Computed values

Within r²SCAN-D4//ωB97X-D3(BJ), gaseous PbOF⁺ (singlet, cation of: fluorooxolead) (remark: a ground state's spin is unsure) is found to have an electronic energy of the triplet state with respect to the singlet state of 0.08 eV.
gaseous Cu(vtms)⁻ (singlet, in loosely held pieces, anion of: (vinyltrimethylsilane)copper) was studied in B2GP-PLYP-D3(BJ)//ωB97X-D3(BJ), where its electronic energy of the triplet state with respect to the singlet state equals 0.47 eV.